r²SCAN run on Li3PrSb2 (P-3m1) finished: ΔE_f = -1.02 eV per atom